DFT results

K2Co(HPO3)2·2H2O (C2/m, no. 12)
functional: DFT (r2SCAN)
splitting between majority- and minority-spin CBMs: 0.00 eV